Simulation summary

Within DFT-r2SCAN, Cd$_{3}$Gd$_{2}$Pt$_{15}$ (#166) is found to have a maximum local magnetic moment of 7.00 μB, a saturation magnetisation μ_0M_s of 0.00 T, a magnitude of the spin polarisation P at the Fermi energy of 0.0 % and an energy gain of the FM state over the most stable alternative spin configuration of -1 meV per magnetic atom.

Within DFT-r2SCAN, AlBa$_{2}$O$_{6}$Os (#225) is found to have an E$_{form}$ of -2.56 eV per atom.

Within r2SCAN+U, CoO$_{2}$ (#205) is found to have a calculated density of 5.32 g cm⁻³ and a decomposition energy (negative if stable) of 197 meV atom⁻¹.

tetragonal perovskite HfO$_{3}$Sr was studied in PBE0, where its E$_{form}$ equals -3.47 eV per atom. Experiment gives HfO3Sr (monoclinic) a formation enthalpy of -1783.6 kJ/mol (298 K).

Within PBE+U, ilmenite CoMnO$_{3}$ is found to have a volume per atom of 10.1 Å³ per atom.

Within DFT-r2SCAN, Be$_{5}$MgP$_{4}$ (#10) is found to have a decomposition energy (negative if stable) of 10 meV atom⁻¹.

Al$_{2}$GeO$_{5}$ (#15) was studied in DFT-r2SCAN, where its calculated direct band gap equals 5.07 eV.

MoNiBe (Cmcm) was studied in DFT-r2SCAN, where its shear modulus G equals 121 GPa and its tensile modulus equals 311 GPa.

Within r2SCAN+rVV10, Al$_{4}$Cs$_{3}$F$_{21}$Rh$_{2}$ (#63) is found to have an E$_{form}$ of -3.19 eV per atom.

GeLu$_{2}$O (#129) was studied in DFT-HSE06, where its calculated density equals 9.58 g cm⁻³.

Within DFT-HSE06, Lu9Al7O24 (R-3c) is found to have a net magnetic moment μ of 0.00 μB/atom.

Within r2SCAN+U, O$_{6}$TiV$_{2}$ (#31) is found to have an E$_{form}$ of -2.73 eV per atom.

O$_{4}$TiTl$_{4}$ (#8) was studied in DFT-HSE06, where its calculated direct band gap equals 1.35 eV and its calculated density equals 8.42 g cm⁻³.

Cl$_{4}$CoCs (#123) was studied in r2SCAN+U+rVV10, where its volume per atom equals 28.1 Å³ per atom.

Within DFT-r2SCAN, Al$_{3}$O$_{7}$P (#160) is found to have a shear modulus G of 96 GPa and a tensile modulus of 246 GPa.

F$_{5}$Fe$_{2}$H$_{2}$N (#5) was studied in r2SCAN+U, where its net magnetic moment μ equals 0.00 μB/atom.

Mn$_{3}$O$_{6}$Sb (#1) was studied in r2SCAN+U, where its calculated density equals 5.53 g cm⁻³.

K8Ni2Se2Cl7 (I4/mmm) was studied in DFT-r2SCAN, where its calculated density equals 2.91 g cm⁻³, its decomposition energy (negative if stable) equals 49 meV atom⁻¹, its E$_{coh}$ equals 3.37 eV per atom and its electronic DOS g(E$_{F}$) equals 0.22 per eV per atom.

YHfF7 (Ama2) was studied in DFT-r2SCAN, where its volume per atom equals 14.2 Å³ per atom.

Br$_{2}$Cu$_{3}$O$_{4}$Ra$_{2}$ (#139) was studied in DFT-r2SCAN, where its net magnetic moment μ equals 0.08 μB/atom.

Fe2F7 (I4/mmm) was studied in r2SCAN+U, where its maximum local magnetic moment equals 3.59 μB, its saturation magnetisation μ_0M_s equals 0.00 T and its energy gain of the FM state over the most stable alternative spin configuration equals -20.9 meV per magnetic atom.

Within DFT-r2SCAN, BFKO$_{4}$P (#9) is found to have an E$_{form}$ of -2.66 eV per atom.

Within DFT-r2SCAN, Ac$_{3}$FeSb$_{6}$ (#21) is found to have a volume per atom of 32.0 Å³ per atom.

Cr$_{3}$FeS$_{6}$ (#141) was studied in DFT-r2SCAN, where its E$_{form}$ equals -0.91 eV per atom.

Within r2SCAN+U, CeMoO$_{3}$ (#161) is found to have a net magnetic moment μ of 0.00 μB/atom.

Within DFT-r2SCAN, LiPtAu2O4 (C2/m) is found to have a net magnetic moment μ of 0.00 μB/atom.

Within DFT-r2SCAN, montroydite (HgO) (Pnma) is found to have a shear modulus G of 14 GPa and a tensile modulus of 37 GPa.

N$_{5}$TaTi$_{4}$ (#187) was studied in DFT-r2SCAN, where its calculated density equals 7.53 g cm⁻³, its decomposition energy (negative if stable) equals 36 meV atom⁻¹, its E$_{coh}$ equals 6.85 eV per atom and its electronic DOS g(E$_{F}$) equals 0.31 per eV per atom.

Within DFT-r2SCAN, Mn$_{5}$NNa$_{5}$P$_{4}$ (#2) is found to have a net magnetic moment μ of 0.00 μB/atom.

Within DFT-r2SCAN, O$_{12}$ScY$_{7}$ (#205) is found to have a volume per atom of 14.5 Å³ per atom.

Sc3Zr5Co4Si8 (Pm) was studied in DFT-r2SCAN (remark: the magnetic order is undecided), where its maximum local magnetic moment equals 0.80 μB, its saturation magnetisation μ_0M_s equals 0.10 T, its magnitude of the spin polarisation P at the Fermi energy equals 32 % and its energy gain of the FM state over the most stable alternative spin configuration equals 3 meV per magnetic atom.

Within DFT-r2SCAN, LaTh$_{2}$Zn$_{9}$ (#166) is found to have a net magnetic moment μ of 0.00 μB/atom.